First-principles data

formula & space group & method & formation energy [eV per atom] \\
\hline
Cu12VAs3S16 & R3c & r2SCAN & -0.4 \\